DFT-HSE06 predicts that a Ga vacancy near the Al2O3/As-terminated In0.5Ga0.5As(001) interface (2.4 Å into the In0.5Ga0.5As from interface 2, the lower As-terminated (001) face of In0.5Ga0.5As against Al2O3, at a site bonded to 4 As) (remark: one site in one model; one charge is only metastable; the defect moves or rebonds away from this site; not converged with the cell's size; this method missed its lab check; includes rebonding) has a trap energy ET − Ev in In0.5Ga0.5As band-edge reference, vertical transition +2 → +3 of -0.04 eV, a reorganisation energy released in charge state +3 after vertical charge transition from +2 of 0.64 eV and a ΔQ between the relaxed geometries of charge states +3 and +2 of 17.7 amu^½ Å.